When an oxygen-site vacancy in monoclinic Hg2(AsO4)F (space group C2/c) (site 8f at 0.14 0.3 0.36) is calculated with r2SCAN with HSE06 band edges (remark: further charges may be stable), the transition level (2+/0) above Ev is 1.35 eV and the transition level (2+/0) below Ec is 0.85 eV.

When a boron-for-antimony substitution in antimonselite (Sb2Se3) (site 4c at 0.03 0.25 0.17) is calculated with DFT-HSE06 (remark: further charges may be stable), the transition level (0/2-) above Ev is 1.21 eV and the transition level (0/2-) below Ec is 0.23 eV.

When a magnesium-for-aluminum substitution in cubic ordered Ga0.75Al0.25P (space group P-43m) is calculated with DD-RSH-CAM, the acceptor level (0/-) above Ev is 0.08 eV and the acceptor level (0/-) below Ec is 2.30 eV.

When the lithium interstitial in B1 MgSe is calculated with DFT-HSE06, the donor level (+/0) above Ev is 2.64 eV and the donor level (+/0) below Ec is 0.01 eV.